Calculated properties

With r2SCAN, we obtain for a chlorine dopant on an oxygen site in B-Ta2O5 (4e site, 2-fold Ta coordination, ⟨d⟩ = 1.91 Å) a r_min(Cl–Ta), charge state q = +1 of 2.42 Å, a Cl displacement from the ideal lattice site, charge state +1 of 0.48 Å, a r_min(Cl–Ta), charge state q = 0 of 2.40 Å and a Cl displacement from the ideal lattice site, charge state 0 of 0.54 Å.